{"compound": "short-circuited Mo(110)/Hf0.5Zr0.5O2(001)/Mo(110) capacitor with a polar Pca2_1 film", "system": "8 cation planes thick, ordered alloy, bcc Mo strained to fit the film, abrupt single-domain model, polarization counted from cubic fluorite, with Sr in place of all the outermost cations and 1 O removed for each outermost cation at its top interface, polarized toward the top interface", "method": "LDA on r2SCAN+rVV10 geometries", "remark": "not checked against measurements; the film became distorted at an interface", "shift of the top interface's electron barrier from the stoichiometric interface's [eV]": 1.00}
{"compound": "short-circuited Mo(110)/ZrO2(001)/Mo(110) capacitor with a polar Pca2_1 film", "system": "8 cation planes thick, bcc Mo strained to fit the film, abrupt single-domain model, polarization counted from cubic fluorite, with 1 O removed for each outermost cation at its top interface, polarized away from the top interface", "method": "TASK on r2SCAN+rVV10 geometries", "remark": "not checked against measurements", "shift of the top interface's electron barrier from the stoichiometric interface's [eV]": -0.24}
{"compound": "MFM capacitor at V = 0 (film: Pca21 Hf0.5Zr0.5O2 (001), both electrodes: TiN (111) with Ti termination)", "system": "8 cation planes thick, ordered alloy, rock-salt TiN strained to fit the film, single domain, polarization counted from cubic fluorite, with Sn in place of all the outermost cations at its top interface, polarized toward the top interface", "method": "LDA on r2SCAN+rVV10 geometries", "remark": "not checked against measurements; an interface reacted; the reference film became distorted at an interface", "shift of the top interface's electron barrier from the stoichiometric interface's [eV]": 1.28}
{"compound": "a shorted capacitor of tetragonal (P4mm) PbTiO3 (001) between Pt(001) electrodes", "system": "17 cation planes thick, ending in TiO2, fcc Pt strained to fit the film, abrupt single-domain model, with Al in place of all the outermost cations at its top interface, polarized toward the top interface", "method": "LDA on r2SCAN+rVV10 geometries", "remark": "not checked against measurements; carriers spilled into the film in r2SCAN+rVV10, so barriers and fields reflect a pinned band edge, not the interface", "shift of the top interface's electron barrier from the stoichiometric interface's [eV]": -0.28}
{"compound": "short-circuited Ru(0001)/ZrO2(111)/Ru(0001) capacitor with a polar Pca2_1 film", "system": "6 cation planes thick, hcp Ru strained to fit the film, abrupt single-domain model, polarization counted from cubic fluorite, with 1/2 O added for each outermost cation at its top interface, polarized away from the top interface", "method": "TASK on r2SCAN+rVV10 geometries", "remark": "not checked against measurements", "shift of the top interface's electron barrier from the stoichiometric interface's [eV]": 0.56}
{"compound": "a shorted capacitor of polar (Pca21) Hf0.5Zr0.5O2 (001) between Si-ended CoSi2(001) electrodes", "system": "8 cation planes thick, ordered alloy, fluorite-type CoSi2 strained to fit the film, abrupt single-domain model, polarization counted from cubic fluorite, with 1/2 O removed for each outermost cation at its top interface, polarized toward the top interface", "method": "r2SCAN+rVV10", "remark": "not checked against measurements; the electrode is strained by up to 5.1%", "shift of the top interface's electron barrier from the stoichiometric interface's [eV]": -0.21}
{"compound": "shorted MIM capacitor with a wurtzite AlN(0001) dielectric and Pt(111) electrodes", "system": "8 cation planes thick, fcc Pt strained to fit the film, single domain, with 1/3 F added for each outermost cation at its top interface, polarized toward the top interface", "method": "r2SCAN+rVV10", "remark": "not checked against measurements; an electrode reconstructed; an electrode reconstructed in the reference capacitor", "shift of the top interface's electron barrier from the stoichiometric interface's [eV]": -0.62}
{"compound": "short-circuited W(110)/Hf0.5Zr0.5O2(001)/W(110) capacitor with a polar Pca2_1 film", "system": "thickness 8 cation layers, ordered alloy, bcc-W strained to the film's in-plane lattice, single domain, abrupt interfaces, cubic fluorite as the polarization reference, top interface enriched by 1/2 F per outermost cation, polarization pointing up", "method": "RPBE on r2SCAN+rVV10 geometries", "remark": "not checked against measurements", "shift of the top interface's electron barrier from the stoichiometric interface's [eV]": 0.13}